Computed values

LiTl2HgCl5 (space group Cmc21, no. 36) by r²SCAN+rVV10 -> average Bader charge of Li 0.90 e, average Bader charge of Tl 0.75 e, average Bader charge of Hg 0.94 e, average Bader charge of Cl -0.67 e
In2GeS (space group I-42d) by r²SCAN+rVV10 -> compression modulus 54 GPa
ordered Mg0.5Cd0.5In2S4 (space group R3m, no. 160) by HSE06 -> calculated bandgap energy 1.7 eV
Sr3In4Bi4 (space group Immm, no. 71) by r²SCAN+rVV10 -> resistivity × MFP, worst axis 57.7 ×10⁻¹⁶ Ω m²
Nb6WGa (space group Pm-3, no. 200) by r2SCAN -> compression modulus 190 GPa
YSc3Ag2 (space group Pmc21, no. 26) by r2SCAN -> ⟨V_Bader⟩(Y) 18.6 Å3, ⟨V_Bader⟩(Sc) 14.4 Å3, ⟨V_Bader⟩(Ag) 38.6 Å3
Hf2Mn3Ir (space group R-3m) by r2SCAN -> density of states at the Fermi level with spin-orbit coupling 0.74 per eV per atom, cohesion energy calculated with SO coupling 5.19 eV atom⁻¹
alpha-cerium disulfide by r2SCAN -> 5d orbital population per Ce atom (occupied states) 1.8, 4f orbital population per Ce atom (occupied states) 1.2, mean energy of the filled cerium 4f states measured from the Fermi level -0.46 eV, 3p orbital population per S atom (occupied states) 4.5, mean energy of the filled sulfur 3p states measured from the Fermi level -3.53 eV
MnNiZn2 (space group I4/mmm) by r2SCAN -> interband ε_2 at 3 eV 15, interband ε_2 at 5 eV 7.2
K3PaNb2O9 (space group P-3m1, no. 164) by r2SCAN -> effective mass of holes in the a–b plane 2.1 m₀, effective hole mass along the crystallographic c axis 2.1 m₀
Na3HgAs (space group P21/m, no. 11) by r²SCAN+rVV10 -> effective electron mass in the b direction 0.13 m₀, conduction-band effective mass along the bc-plane normal 0.17 m₀, electron effective mass m_e* along the c direction 0.30 m₀
Ca2AgSi (space group P21/m, no. 11) by r2SCAN -> real part of the dielectric constant at a wavelength of 633 nm -4.3, dielectric loss factor ε″ at 633 nm wavelength 16
Tl3YSc2Te6 (space group C2/m, no. 12) by r²SCAN+rVV10 -> 6s orbital population per Tl atom (occupied states) 1.9, band center ε_6s − E_VBM of occupied Tl states -5.75 eV, 6p orbital population per Tl atom (occupied states) 1.0, 4d orbital population per Y atom (occupied states) 1.9, 3d orbital population per Sc atom (occupied states) 1.7, band center ε_3d − E_VBM of occupied Sc states -2.93 eV
TlSeO4 (space group R32, no. 155) by r²SCAN shifted to the HSE06 gap -> RI (long-wavelength limit) 1.88, ε_inf 3.55, real refractive index (589 nm) 1.93, zero-frequency electronic birefringence Δn(0) 0.043, birefringence Δn at 589 nm 0.051, Abbe number 24
Hf2TiPt9 (space group P4/mmm, no. 123) by r2SCAN -> shortest Pt–Pt bond length 2.77 angstrom, d_NN(Ti–Pt) 2.77 angstrom, d_NN(Hf–Pt) 2.81 angstrom
ordered Hf1.5Ti0.5N (space group Amm2, no. 38) by r2SCAN -> d_NN(Ti–N) 2.10 angstrom, d_NN(Hf–N) 2.21 angstrom
ZrNb (space group P4/nmm, no. 129) by r2SCAN (remark: metallic, and in good metals electrons carry most of the heat) -> electron thermal conductivity k_e at 300 K (WF law) 16 W/(m K), K/μ 4.51, v_l 4.51 km/s, transverse speed of sound 1.87 km/s, average elastic wave velocity v_m 2.11 km/s, θ_D 229 K, κ_min 0.61 W/(m K); vs measured: Nb0.5Zr0.5 (alloy, bcc, Im-3m): Debye temperature = 238 K (calorimetric)
La2RhCuGe2 (space group P-6m2) by r2SCAN -> real part of the dielectric constant at a wavelength of 633 nm -2.7, dielectric loss factor ε″ at 633 nm wavelength 8.2
K2NaCaCl5 (space group Cmc21, no. 36) by r²SCAN+rVV10 -> electron DOS mass m_de 0.49 m₀, effective density of states in the conduction band at 300 K 8.7e+18 cm⁻³, energy of the next conduction band above the lowest one 0.11 eV, hole eff. mass 15 m₀, valence band DOS mass 13 m₀, effective density of states in the valence band at 300 K 1.1e+21 cm⁻³
Pd3S (space group I-4, no. 82) by r2SCAN -> average Bader charge of Pd 0.12 e, average Bader charge of S -0.35 e
PbCuOsO5 (space group C2/c) by r²SCAN+U -> net magnetization 0.0 μ_B/atom
LaY2ScO (space group P4/mmm, no. 123) by r2SCAN -> real part of the dielectric constant at a wavelength of 633 nm -5.2, dielectric loss factor ε″ at 633 nm wavelength 16
C5H16N2O11S2U (space group P-1, no. 2) by r²SCAN+rVV10 -> ⟨V_Bader⟩(N) 9.3 Å3, ⟨V_Bader⟩(H) 4.4 Å3, ⟨V_Bader⟩(U) 14.4 Å3, ⟨V_Bader⟩(C) 8.0 Å3, ⟨V_Bader⟩(O) 15.6 Å3, ⟨V_Bader⟩(S) 3.4 Å3
Y8AgGe3Te4 (space group R-3m) by r²SCAN+rVV10 -> V_zz(Ag) -2.31 ×10²¹ V/m², EFG asymmetry parameter η at the Ag site 0.00, V_zz(Ge) 2.62 ×10²¹ V/m², EFG asymmetry parameter η at the Ge site 0.86, magnitude of the Ge quadrupole coupling constant 12.4 MHz, highest zero-field quadrupole resonance frequency of the Ge nuclei 1.94 MHz
V4ZnGeN2 (space group P-6m2, no. 187) by r2SCAN -> compression modulus 136 GPa
HfPd5Sn (space group P4/mmm, no. 123) by r2SCAN -> bandgap calculated with spin–orbit coupling (SOC) 0.00 eV
Rb2Pd(IO3)6 (space group R-3, no. 148) by r2SCAN -> V_zz(Rb) 3.61 ×10²¹ V/m², EFG asymmetry parameter η at the Rb site 0.00, magnitude of the Rb quadrupole coupling constant 11.7 MHz, highest zero-field quadrupole resonance frequency of the Rb nuclei 5.83 MHz, V_zz(I) -54.9 ×10²¹ V/m², EFG asymmetry parameter η at the I site 0.32
Sc3Ag2Zn (space group P-3m1) by r2SCAN -> density of states at the Fermi energy 0.66 per eV per atom
Pt4B (space group P4/nmm, no. 129) by r2SCAN -> mean atomic volume 14 Å³ per atom
C10H24Mn2O14 (space group P-1, no. 2) by r²SCAN+rVV10 shifted to the HSE06 gap -> refractive index at 14° from [001] at a wavelength of 589 nm 1.49, index of refraction at 589 nm along a principal axis tilted 30° from b 1.58, refractive index at 589 nm in a direction 24° from the a axis 1.62
Ti2WO6 (space group C2/m, no. 12) by r²SCAN+U -> avg. spin mag. moment per W (own + induced) 2 Bohr magnetons
Co3Sn4 (space group C2/m) by r2SCAN -> resistivity × MFP, worst axis 49.5 ×10⁻¹⁶ Ω m²